Calculated properties

B1 holmium phosphide by DFT (r2SCAN) => states at the Fermi level 0.080 per eV per atom
orthorhombic Ca3Mg2Al9 (Immm) by DFT (r2SCAN) => states at the Fermi level 0.37 per eV per atom
orthorhombic Y2CoC (Immm) by r²SCAN+rVV10 => states at the Fermi level 0.58 per eV per atom
cubic BaScMg4 (F-43m) by DFT (r2SCAN) => states at the Fermi level 0.68 per eV per atom
tetragonal Mg6PdAu (I4/mmm) by DFT (r2SCAN) => states at the Fermi level 0.28 per eV per atom
cubic LaYMg2 (Fm-3m) by DFT (r2SCAN) => states at the Fermi level 1.16 per eV per atom
AuZn (I41/amd) by DFT (r2SCAN) => states at the Fermi level 0.18 per eV per atom
orthorhombic Co2Ni3 (Fdd2) by DFT (r2SCAN) => states at the Fermi level 1.03 per eV per atom
rhombohedral SrZn3Sn3 (R-3m) by DFT (r2SCAN) => states at the Fermi level 0.35 per eV per atom
monoclinic Y2Pt6Ge (C2/m) by DFT (r2SCAN) => states at the Fermi level 0.36 per eV per atom
monoclinic Sc4Mg5Pd2 (P2/m) by DFT (r2SCAN) => states at the Fermi level 0.70 per eV per atom
cubic Sc4RhAg (F-43m) by DFT (r2SCAN) => states at the Fermi level 0.87 per eV per atom